Simulation summary

Fe2Be3B (R-3m) was studied in DFT (r2SCAN), where its lowest E_f (antisite pair) equals 0.00 eV. Within DFT (r2SCAN), η2-CuAl (C2/m) is found to have an elongation of the equilibrium morphology of 1.06, a flatness of the Wulff construction of 1.06, a Wulff area fraction of the main facet family of 19 %, a Wulff-shape surface energy Σγ_hkl A_hkl/ΣA_hkl of 1.458 J/m^2, an energy of formation of a 5 nm nanocrystal of -0.081 eV per atom and a sphericity (Wulff construction) of 0.95. orthorhombic PdSe2 (start: HSE06) was studied in G0W0 from HSE06, where its smallest direct quasiparticle gap from G0W0 on top of HSE06 equals 1.37 eV and its excess of the smallest direct quasiparticle bandgap over the fundamental one in one-shot GW from HSE06 equals 0.64 eV. The (101) surface of UTi3Tc4 (Pmmm) was studied in DFT (r2SCAN), where its surface energy equals 2.4 J/m^2. rhombohedral V3MoO6 (R3) was studied in r²SCAN+U, where its mass per unit volume equals 5.40 g/cm3 and its E_hull (compound itself excluded from the hull) equals 14 meV atom⁻¹. Within DFT (r2SCAN), triclinic Ag3Mn(IO3)6 (P-1) is found to have a mass per unit volume of 5.70 g/cm3, an E_hull (compound itself excluded from the hull) of 10 meV atom⁻¹ and a cohesive energy per atom of 2.97 eV per atom. Within r²SCANh, tetragonal Ag8MgZn15Ga8S32 (I-4) is found to have a V/N of 21 Å³ per atom. Bi4Ge3O12 (I-43d) was studied in hybrid DFT (HSE06), where its theoretical Eg (direct) equals 4.99 eV and its theoretical band gap including spin-orbit coupling equals 4.47 eV. Measurements on it find a band gap of 4.1 eV (eulytite, 298 K, approximate) and a band gap of 4.1 eV (eulytite, 298 K, approximate value). cubic ScZr3B (Pm-3m) was studied in DFT (r2SCAN), where its max. atomic moment equals 0.22 Bohr magnetons, its net magnetization equals 0.00 T, its Fermi-level spin polarization magnitude equals 0.00 % and its E(lowest non-FM order) − E(FM) equals -6.4 meV per magnetic atom. A neutral manganese-site vacancy in orthorhombic MnPd2 (Pnma) (Mn-rich conditions) was studied in DFT (r2SCAN), where its defect formation enthalpy ΔHf equals 2.7 eV. Within DFT (r2SCAN), hexagonal Nb2SnB (P63/mmc) is found to have a shear modulus of elasticity of 83 GPa and a Young modulus of 211 GPa. Within hybrid DFT (HSE06), tetragonal NaAgO (I4/mmm) is found to have an E_form of -0.8 eV per atom.